When the recoil ejection of Hf from the surface of hydroxylated monoclinic HfO2(-111), with 2.3 terminal OH and 2.3 bridging OH per nm², then modified (OH replaced by F: 3.1 per nm²) (kick along the outward normal to the Hf atom, which has 6 Hf-O and 1 Hf-F bonds to the surface and lies 2.01 Å below the highest atom, 1.31 nm² cell at 0 K, one trajectory after a recoil of 24.01 eV, the departing fragment being the kicked atoms with any ligands that hung on them, less any that have broken away) is calculated with r2SCAN molecular dynamics, the decelerating force on the departing fragment at 124.3 fs is 1.70 eV/Å, the decelerating force on the departing fragment at 163.87 fs is -5.43 eV/Å, the decelerating force on the departing fragment at 193.87 fs is -0.68 eV/Å and the decelerating force on the departing fragment at 225.98 fs is 4.56 eV/Å.